[DFT-PBEsol] Na₃PS₄, thin film exposing the (001) face, around 14 Å in thickness, indices relative to the ordered structure's axes, outermost S exchanged for O: CBM depth below vacuum = 2.50 eV
[WC] AsIn₆P₂Sb₃ (P31m), (10-10)-oriented surface, thickness t = 13.4 Å: CBM depth below vacuum = 4.14 eV
[rev-vdW-DF2] θ-Al2O3 (C2/m), (100) surface, 11.6 Å film (remark: doubtful: it includes the strain energy of another functional's geometry): surface formation energy = 0.90 J/m² [measured: Al2O3 (phase not stated): mean surface energy = 0.905 J/m² (polycrystal)]
[DFT-PBE] HfSn3S8 (Cm), Bi substituting for Sn (site 3 of 3), 1 in 6 (remark: doubtful: it includes the strain energy of another functional's geometry): energy of substitution = 0.98 eV
[r²SCAN+rVV10] B₄S₇Sr (Pmn2₁), potassium dopant on a strontium site, 1 in every 4 substituted (remark: doubtful: the moment doesn't fit the electron count, so bands are partly filled on this k-mesh): total spin moment m_s of the cell = 0.897 μB, highest spin moment of any atom = 0.141 μB
[DFT (LDA)] Heusler Co₂MnSi, (110)-oriented surface, thickness t = 5.8 Å: calculated VBM–CBM gap = 0.00 eV [measured: bulk Co2MnSi (full-Heusler, Fm-3m): band gap = 0 eV (metallic, no gap)]
[PBE0@PBE] CdMgSSe (P3m1), (11-20)-oriented surface, thickness t = 10.4 Å: calculated VBM–CBM gap = 3.54 eV
[DFT-PBE] O₂Ti-B, (110)-oriented surface, thickness t = 3.6 Å: average nearest-neighbour interatomic distance = 1.820 Å, separation of the film's two opposite outermost atomic planes = 2.937 Å, separation of the closest pair of atoms = 1.787 Å
[DFT (LDA)] Al₂SSe (Pmn2₁), (100)-oriented surface, thickness t = 9.4 Å (remark: doubtful: it includes the strain energy of another functional's geometry): surface formation energy = 0.73 J/m²
[HSE06@PBE] WSSe, neutral Se vacancy in a sheet, under -1% of biaxial strain in its plane, 36-atom cell (remark: doubtful): VBM depth below vacuum = 5.35 eV
[PW91] NbSi₄Ti (Amm2), neutral titanium vacancy, 30-site supercell: density of states N(E) averaged over approximately E_F ± 0.4 eV = 0.330 states/eV per atom
[DFT-PBEsol] Al₃As₃GaSb (Pm) (remark: doubtful): average ε_∞ = 11.70, mean long-wavelength refractive index = 3.420